{"formula": "Cu", "sg": "Fm-3m, cubic", "case": "bismuth as a solute on the (111) face, unreconstructed vicinal (557), A-type steps, 12.4 Å terraces, Bi substituting for a surface-layer Cu atom at the step foot, one per 7.6 Å of step length", "xc": "DFT (PBEsol)", "height h above the ideal (unrelaxed) step edge [Å]": -0.79, "lateral position relative to the bulk-terminated step edge (lower-terrace side positive) [Å]": 1.90, "nearest Bi–Cu separation [Å]": 2.50}